Simulation summary

4H-SiC [P63mc], C on Si's site next to C on Si's site, in its lowest form at each charge
functional: HSE
remark: not checked against measurements
relaxation volume in charge state +1 with the Fermi level at the valence band maximum: -15.7 Å3
relaxation volume ΔV_rel of the +1 charge state, Fermi energy at the conduction band edge: -15.3 Å3
change in formation energy per unit tensile biaxial strain in the (001) plane for charge state +1 with the Fermi level at the valence band maximum: 321 meV/%
minimum ∂E_form/∂ε over orientations, uniaxial tension along [100] with lateral relaxation, charge state +1, Fermi level at Ev: 62 meV/%
maximum strain derivative of the defect formation energy over orientations, uniaxial tension along [100], charge state +1, Fermi level at the VBM: 209 meV/%